- low-density amorphous structure of InGaZnO4 at 5.24 grams per cubic centimetre, O atom (bonded to 2 In and 1 Ga at 1.87 to 2.15 Å), defect-free, quenched sample 8: r2SCAN with semicore states (remark: such values missed their lab check; a learned potential made the glass) C_Q(¹⁷O) 5.69 MHz
- amorphous oxide with a metal composition of In:Ga:Zn = 4:1:1, O atom (bonded to 1 In, 2 Ga and 1 Zn; 3.65 Å from the defect) at interstitial H (charge +1; as a hydroxyl; nearest metals In at 2.3 Å, In at 2.6 Å, Zn at 2.6 Å, In at 2.6 Å and In at 2.8 Å): r2SCAN (remark: such values missed their lab check; a learned potential made the glass) C_Q(¹⁷O) 3.43 MHz, quadrupole asymmetry parameter η 0.76
- amorphous In-Ga-Zn oxide (In:Ga:Zn = 10:1:1), O atom (bonded to 4 In; 2.29 Å from the defect) at interstitial H (charge +1; as a hydroxyl; nearest metals In at 2.5 Å, In at 2.6 Å, In at 2.6 Å, In at 2.9 Å and In at 3.1 Å): HSE06 on r2SCAN geometries (remark: such values missed their lab check; a learned potential made the glass; the sign means little, as η is near 1) C_Q(¹⁷O) 1.96 MHz
- amorphous In-Ga-Zn oxide (In:Ga:Zn = 4:2:3), O atom (bonded to 2 In and 1 Zn; to 2 In and 2 Zn without the defect; 1.64 Å from the defect) at interstitial H (charge -1; as a hydroxyl; nearest metals In at 2.6 Å, In at 2.8 Å, Zn at 2.8 Å, In at 2.9 Å and Zn at 3.0 Å): HSE06 on r2SCAN geometries (remark: such values missed their lab check; a learned potential made the glass; it may ionize in a larger cell; metals trap two of the electrons, and in HSE06 such forms are almost never as stable as charge +1) C_Q(¹⁷O) -3.53 MHz